DFT results

1. HfSnS4 (P-3m1), -0.8% uniaxial strain along [11-20]: optB88-vdW (remark: doubtful) electron effective mass 0.46 m_e
2. PbZrO3 (Amm2), +2% biaxial strain in the (001) plane, other dimensions held: LDA electron effective mass 0.34 m_e
3. KMgSb (No. 129): PBE electron effective mass 0.19 m_e
4. Na2In2GeS6 (No. 9), uniaxial strain ∥ [100]: +1.5%: LDA electron effective mass 0.26 m_e